DFT results

amorphous InGaZnO4 quenched at 3 K/ps, O atom (bonded to 1 In, 1 Ga and 1 Zn; 2.92 Å from the defect) at interstitial H (charge -1; as H on metal; nearest metals In at 1.7 Å, Zn at 2.5 Å, Ga at 2.7 Å, Ga at 2.7 Å and Ga at 3.6 Å) by DFT-r2SCAN (remark: not checked against measurements; a learned potential made the glass; usually not the lowest form at this charge; includes a lasting rearrangement of the glass; without the cell's charged background, about 0.2 eV higher per unit of positive charge; with the core hole its sign may differ) → initial-state O 1s core-level shift (CLS) from the mean O binding energy in the defect-free film -0.40 eV, initial-state chemical shift of the O 1s XPS binding energy from the same atom's defect-free value -0.12 eV